First-principles data

amorphous SiO2 with 4.1 OH per nm², RuO4 adsorbed on a full inhibitor layer of CF3COOH (bound by CF3COOH + OH* → C2O2F3* + H2O; 3.4 per nm²), less one molecule per cell,, 1.45 nm² cell | transition-state theory on r2SCAN+rVV10 (remark: not checked against measurements; one patch of a glass that a learned potential made; the slab has a lower form; with estimated vibrations) | Arrhenius activation energy Ea,des for desorption of the intact molecule, T = 250 °C: 0.42 eV | log10(ν_des / s⁻¹) for desorption of the intact molecule at 250 °C: 15.4 | log10 k_des (k_des in s⁻¹) for desorption of the intact molecule at 150 °C: 10.4 | log10 k_des (k_des in s⁻¹) for desorption of the intact molecule at 250 °C: 11.4 | log10 k_des (k_des in s⁻¹) for desorption of the intact molecule at 350 °C: 12.0
amorphous Si3N4 with 4.3 NH2 and 4.3 NH per nm², HfCl4 adsorbed on a full inhibitor layer of CF3COOH (bound by CF3COOH + NH2* → C2O2F3* + NH3; 3.4 per nm²), less one molecule per cell,, 1.16 nm² cell | transition-state theory on ωB97M-V//r2SCAN+rVV10 (remark: not checked against measurements; one patch of a glass that a learned potential made; the slab has a lower form; with estimated vibrations) | Arrhenius activation energy Ea,des for desorption of the intact molecule, T = 250 °C: 1.21 eV | log10 k_des (k_des in s⁻¹) for desorption of the intact molecule at 150 °C: 3.9 | log10 k_des (k_des in s⁻¹) for desorption of the intact molecule at 250 °C: 6.6 | log10 k_des (k_des in s⁻¹) for desorption of the intact molecule at 350 °C: 8.5
pristine amorphous Al2O3, (dimethylamino)trimethylsilane adsorbed, 1.11 nm² cell | transition-state theory on rev-vdW-DF2//r2SCAN+rVV10 (remark: this method missed its lab check on desorption; one patch of a glass that a learned potential made) | Arrhenius activation energy Ea,des for desorption of the intact molecule, T = 250 °C: 1.62 eV | log10 k_des (k_des in s⁻¹) for desorption of the intact molecule at 150 °C: -0.2 | log10 k_des (k_des in s⁻¹) for desorption of the intact molecule at 250 °C: 3.5 | log10 k_des (k_des in s⁻¹) for desorption of the intact molecule at 350 °C: 6.0 | log10 k_des (k_des in s⁻¹) for desorption of the intact molecule at 450 °C: 7.8
amorphous HfO2 bearing 6.7 fluorine atoms per square nanometer, MoF6 adsorbed, 1.19 nm² cell | transition-state theory on rev-vdW-DF2//r2SCAN+rVV10 (remark: not checked against measurements; includes a rearrangement of the surface; one patch of a glass that a learned potential made; the slab has a lower form) | Arrhenius activation energy Ea,des for desorption of the intact molecule, T = 250 °C: 0.95 eV | log10 k_des (k_des in s⁻¹) for desorption of the intact molecule at 150 °C: 6.7 | log10 k_des (k_des in s⁻¹) for desorption of the intact molecule at 250 °C: 8.9 | log10 k_des (k_des in s⁻¹) for desorption of the intact molecule at 350 °C: 10.3 | log10 k_des (k_des in s⁻¹) for desorption of the intact molecule at 450 °C: 11.4
bare Mo(110), MoCl5 adsorbed on a full inhibitor layer of p-toluidine (bound by toluidine → C7H8N* + ½ H2; 2.0 per nm²), less one molecule per cell,, 1.54 nm² cell | transition-state theory on r2SCAN+rVV10 (remark: not checked against measurements; with estimated vibrations) | Arrhenius activation energy Ea,des for desorption of the intact molecule, T = 400 °C: 5.59 eV | log10(ν_des / s⁻¹) for desorption of the intact molecule at 400 °C: 18.1 | log10 k_des (k_des in s⁻¹) for desorption of the intact molecule at 250 °C: -35.8 | log10 k_des (k_des in s⁻¹) for desorption of the intact molecule at 400 °C: -23.8 | log10 k_des (k_des in s⁻¹) for desorption of the intact molecule at 550 °C: -16.2
bare tungsten(110), H2 adsorbed on a full inhibitor layer of methanesulfonic acid (bound by MeSO3H → CH3SO3* + ½ H2; 6.1 per nm²), 1.48 nm² cell | transition-state theory on optB88-vdW//r2SCAN+rVV10 (remark: r2SCAN+rVV10 missed its lab check on layers' densities and losses) | Arrhenius activation energy Ea,des for desorption of the intact molecule, T = 250 °C: 0.01 eV | log10 k_des (k_des in s⁻¹) for desorption of the intact molecule at 150 °C: 12.6 | log10 k_des (k_des in s⁻¹) for desorption of the intact molecule at 250 °C: 12.7 | log10 k_des (k_des in s⁻¹) for desorption of the intact molecule at 350 °C: 12.7 | log10 k_des (k_des in s⁻¹) for desorption of the intact molecule at 450 °C: 12.6
bare ruthenium(0001), TiCl4 adsorbed on a full inhibitor layer of aniline (bound by aniline → C6H6N* + ½ H2; 1.9 per nm²), less one molecule per cell,, 1.57 nm² cell | transition-state theory on rev-vdW-DF2//r2SCAN+rVV10 (remark: not checked against measurements; with estimated vibrations) | Arrhenius activation energy Ea,des for desorption of the intact molecule, T = 250 °C: 2.84 eV | log10 k_des (k_des in s⁻¹) for desorption of the intact molecule at 150 °C: -16.4 | log10 k_des (k_des in s⁻¹) for desorption of the intact molecule at 250 °C: -9.9 | log10 k_des (k_des in s⁻¹) for desorption of the intact molecule at 350 °C: -5.5
clean TiN (100) facet, tricarbonyl(2,3-dimethylbutadiene)ruthenium adsorbed on a full inhibitor layer of bis(dimethylamino)dimethylsilane (bound by SiMe2(NMe2)2 → SiC4H12N* + C2H6N*; 1.1 per nm²), 1.78 nm² cell | transition-state theory on optB88-vdW//r2SCAN+rVV10 (remark: not checked against measurements; with estimated vibrations) | Arrhenius activation energy Ea,des for desorption of the intact molecule, T = 250 °C: 0.93 eV | log10 k_des (k_des in s⁻¹) for desorption of the intact molecule at 150 °C: 9.3 | log10 k_des (k_des in s⁻¹) for desorption of the intact molecule at 250 °C: 11.5 | log10 k_des (k_des in s⁻¹) for desorption of the intact molecule at 350 °C: 12.9
amorphous TiO2 with 4.1 OH per 100 Å² of surface, TiCl4 adsorbed on a full inhibitor layer of butanethiol (bound by BuSH + OH* → C4H9S* + H2O; 2.7 per nm²), less one molecule per cell,, 1.46 nm² cell | transition-state theory on r2SCAN+rVV10 (remark: not checked against measurements; one patch of a glass that a learned potential made; with estimated vibrations) | Arrhenius activation energy Ea,des for desorption of the intact molecule, T = 250 °C: 1.54 eV | log10(ν_des / s⁻¹) for desorption of the intact molecule at 250 °C: 17.1 | log10 k_des (k_des in s⁻¹) for desorption of the intact molecule at 150 °C: -1.3 | log10 k_des (k_des in s⁻¹) for desorption of the intact molecule at 250 °C: 2.3 | log10 k_des (k_des in s⁻¹) for desorption of the intact molecule at 350 °C: 4.6
bare copper(111), HfCl4 adsorbed on a full inhibitor layer of diethyl sulfide (bound by Et2S → C4H9S* + ½ H2; 2.7 per nm²), less one molecule per cell,, 1.48 nm² cell | transition-state theory on optB88-vdW//r2SCAN+rVV10 (remark: not checked against measurements; with estimated vibrations) | Arrhenius activation energy Ea,des for desorption of the intact molecule, T = 250 °C: 1.17 eV | log10 k_des (k_des in s⁻¹) for desorption of the intact molecule at 150 °C: 2.9 | log10 k_des (k_des in s⁻¹) for desorption of the intact molecule at 250 °C: 5.6 | log10 k_des (k_des in s⁻¹) for desorption of the intact molecule at 350 °C: 7.4